{"compound": "orthorhombic GeTe", "system": "under 4 GPa", "method": "r2SCAN+rVV10", "maximum first-shell Ge–neighbour separation r_max [Å]": 2.908, "volume strain εV [%]": -8.546}
{"compound": "orthorhombic Cu₂GeSe₃", "method": "r2SCAN meta-GGA", "maximum first-shell Ge–neighbour separation r_max [Å]": 2.505}
{"compound": "Ge₅Si₃C₆", "space_group": "Cm, no. 8", "system": "+1% biaxial strain parallel to (001)", "method": "r2SCAN meta-GGA", "maximum first-shell Ge–neighbour separation r_max [Å]": 2.076, "lattice strain perpendicular to the (001) planes [%]": -0.704}
{"compound": "SnSi₄Ge₄C", "space_group": "Cm, no. 8", "system": "+1.5% biaxial strain parallel to (100)", "method": "r2SCAN meta-GGA", "maximum first-shell Ge–neighbour separation r_max [Å]": 2.636, "lattice strain perpendicular to the (100) planes [%]": -0.595}
{"compound": "Ge₃SeTe₂", "space_group": "Pmmn, no. 59", "system": "-1% biaxial strain parallel to (100)", "method": "HSE06 hybrid DFT", "maximum first-shell Ge–neighbour separation r_max [Å]": 3.116, "lattice strain perpendicular to the (100) planes [%]": 0.376}
{"compound": "GeSe3", "space_group": "P21/m", "system": "-0.8% biaxial strain in the (001) plane", "method": "r2SCAN+rVV10", "maximum first-shell Ge–neighbour separation r_max [Å]": 3.005}
{"compound": "C₄H₆N₂Te₂Ge", "space_group": "Pmmn, no. 59", "system": "under 1 GPa", "method": "r2SCAN+D3(BJ)", "maximum first-shell Ge–neighbour separation r_max [Å]": 1.919, "volume strain εV [%]": -10.18}
{"compound": "La₄Ir₃Ge (lanthanum iridium germanide)", "space_group": "Pmm2, no. 25", "system": "under 6 GPa", "method": "r2SCAN meta-GGA", "maximum first-shell Ge–neighbour separation r_max [Å]": 2.581, "volume strain εV [%]": -5.897}
{"compound": "Hf₂PtGe (hafnium platinum germanide)", "space_group": "P2₁/m, no. 11", "system": "+1% biaxial strain parallel to (001)", "method": "r2SCAN meta-GGA", "maximum first-shell Ge–neighbour separation r_max [Å]": 3.053, "lattice strain perpendicular to the (001) planes [%]": -1.208}
{"compound": "Ge₂N₂O", "space_group": "Cmc2₁, no. 36", "method": "DFT (PBEsol)", "maximum first-shell Ge–neighbour separation r_max [Å]": 1.836}
{"compound": "Ag₂YGaGeO₆", "space_group": "C2, no. 5", "system": "under 3 GPa", "method": "HSE06 hybrid DFT", "maximum first-shell Ge–neighbour separation r_max [Å]": 1.949, "volume strain εV [%]": -3.149}
{"compound": "SnGeS2Se2", "space_group": "Cm", "system": "+1% biaxial strain in the (100) plane", "method": "HSE06+D3", "maximum first-shell Ge–neighbour separation r_max [Å]": 2.556, "lattice strain perpendicular to the (100) planes [%]": -0.692}